DFT results

Crystal	Space group	Functional	Formation energy [eV per atom]
ZnPt6Ni	P4/mmm, no. 123	DFT (r2SCAN)	-0.23
CoCs3F5	I4/mcm, no. 140	r2SCAN+U	-2.73
Hg3CaCs4F12	Im-3m, no. 229	DFT (r2SCAN)	-2.59
LuFrO2	P6_3/mmc, no. 194	DFT (r2SCAN)	-2.75
ScNb5	Cmmm	DFT (r2SCAN)	0.11
Al2Fe9Ta	P4/mmm, no. 123	DFT (r2SCAN)	-0.08
MnMoNb6	I4/mmm, no. 139	DFT (r2SCAN)	0.00
Sc8OS3	R-3m, no. 166	DFT (r2SCAN)	-1.50
Ba6SbS2Br3	C2/m, no. 12	r2SCAN+rVV10	-2.06
CrPO2	P2/c	r2SCAN+U	-1.48
Pt4Pd2La2Si	I4/mmm, no. 139	DFT (r2SCAN)	-1.01
Ra2PtPuO6	Fm-3m	DFT (r2SCAN)	-2.49
IrHgAg2F8	P2/m, no. 10	DFT (r2SCAN)	-1.51
BiCa2	P4/nmm, no. 129	r2SCAN+rVV10	-0.88
Tl2CuAsO4	P21/c	DFT (r2SCAN)	-1.08
TlCuPdCl5	C2/c	r2SCAN+U+rVV10	-0.77